Simulation summary

crystal, space group, system, theory, remark, result
Sc3As2Se, P-3m1, -, DFT (PBEsol), -, mean density of states in a window of roughly ±0.2 eV centred on E_F 0.286 states/eV per atom; G_VRH 58.71 GPa; aggregate Young's modulus Y (VRH) 144.7 GPa; C11 164.6 GPa; C12 46.63 GPa; C13 60.44 GPa
3R-TaS2, -, -, rev-vdW-DF2, -, mean density of states in a window of roughly ±0.2 eV centred on E_F 0.780 states/eV per atom; Fermi-surface average of v_F 2.606 10⁵ m/s
ZrSeTe, C2/m, -0.8% uniaxial strain along [010], rev-vdW-DF2, -, "mean density of states in a window of roughly ±0.2 eV centred on E_F 0.194 states/eV per atom; E_strained − E_unstrained 0.461 meV atom⁻¹; σ (uniaxial, tension positive) -0.578 GPa"
Co5In2Ni, R3m, (10-10)-plane biaxial strain: +2%, HISS, "doubtful: the cells may be in different spin or electronic states, so their differences needn't come from the stated change", mean density of states in a window of roughly ±0.2 eV centred on E_F 0.192 states/eV per atom; near-E_F spin polarization 6.97 %; maximum site-projected spin moment 2.364 Bohr magnetons
La2Ir3AlSi4, P-4m2, at 1.5 GPa, DFT (r2SCAN), -, mean density of states in a window of roughly ±0.2 eV centred on E_F 0.590 states/eV per atom
Os3Si, Fm-3m, -, DFT (r2SCAN), -, mean density of states in a window of roughly ±0.2 eV centred on E_F 1.246 states/eV per atom; Fermi-surface average of v_F 2.895 10⁵ m/s
Mg3Cu4In, I4/mmm, -, DFT (r2SCAN), -, mean density of states in a window of roughly ±0.2 eV centred on E_F 0.223 states/eV per atom; G_VRH 50.55 GPa; aggregate Young's modulus Y (VRH) 126.5 GPa; C11 173.1 GPa; C12 16.08 GPa; C13 65.75 GPa
Ag2Al, Pmmn, "-1.5% biaxial strain in the (001) plane, other dimensions held", MS0, -, mean density of states in a window of roughly ±0.2 eV centred on E_F 0.305 states/eV per atom
Mg6CdAl, P4/mmm, on the lattice of Mg6InAl, TPSS, -, mean density of states in a window of roughly ±0.2 eV centred on E_F 0.401 states/eV per atom
WZrSTe3, P3m1, -, rev-vdW-DF2, doubtful, mean density of states in a window of roughly ±0.2 eV centred on E_F 0.376 states/eV per atom
RuBi2, Fm-3m, -, LDA (VWN), -, mean density of states in a window of roughly ±0.2 eV centred on E_F 0.733 states/eV per atom; Fermi-surface average of v_F 5.465 10⁵ m/s
RuRhFe2P4, Pm, -, DFT-LDA, -, mean density of states in a window of roughly ±0.2 eV centred on E_F 0.511 states/eV per atom; maximum site-projected spin moment 0.005 Bohr magnetons
Cu4AgAl5, P4/mmm, +2.4% [110] uniaxial strain, r2SCAN+SOC, -, mean density of states in a window of roughly ±0.2 eV centred on E_F 0.294 states/eV per atom
ordered CoGa0.8Al0.2, P4/mmm, "[110] axis strained by +1.5%, remaining dimensions unchanged", MS-B86bl, "doubtful: the average over energy may be far from the value at the Fermi level itself, and can even change the other way", mean density of states in a window of roughly ±0.2 eV centred on E_F 0.582 states/eV per atom
DyCoGa5, P4/mmm, -, PBEsol+SOC, -, mean density of states in a window of roughly ±0.2 eV centred on E_F 1.022 states/eV per atom; maximum site-projected spin moment 4.548 Bohr magnetons; magnitude of the largest atomic orbital magnetic moment 2.487 Bohr magnetons
Pb2TiBiSe6, R-3, (0001)-plane biaxial strain: -1%, DFT (PBEsol), -, "mean density of states in a window of roughly ±0.2 eV centred on E_F 0.488 states/eV per atom; E_strained − E_unstrained 0.662 meV atom⁻¹; average in-plane normal stress (+ tensile, − compressive) -0.385 GPa"